## WMo₃ (space group R-3m)
PBE results
atomic volume: 15.9 Å³ per atom

## Rb₄HCl₃ (space group P4/mmm)
PBEsol results
lowest q = 0 optical phonon frequency ν_opt (minus sign if imaginary): 27.73 cm-1

## (1 0 0)-oriented D022 tantalum trialuminide surface, film thickness 15.3 Å
RPBE results
remark: doubtful: it includes the strain energy of another functional's geometry
surface formation energy: 1.93 J/m^2

## Ge3SSeTe (space group Cm)
PBE results
shear modulus (VRH average): 20.18 GPa
polycrystalline Young's modulus (Hill): 50.15 GPa
Poisson's ratio ν_H in the Hill approximation: 0.242
longitudinal sound speed in the polycrystalline material: 3.411 km s⁻¹
isotropic aggregate V_S: 1.989 km s⁻¹
Θ_D (elastic): 225.4 K